a-HfO<sub>2</sub> (6.7 OH/nm²), (cyclopentadienyl)tris(dimethylamido)hafnium adsorbed on a full inhibitor layer of 1-octanethiol (bound by OctSH + OH* → C8H17S* + H2O; 4.2 per nm²), less one molecule per cell,, 1.19 nm² supercell, gas pressure 10 Pa | transition-state theory on optB88-vdW//r2SCAN+rVV10 (remark: not checked against measurements; one patch of a glass that a learned potential made; with estimated vibrations) | log10 of the equilibrium fractional coverage by the intact molecule, ignoring reactions (250 °C): -4.5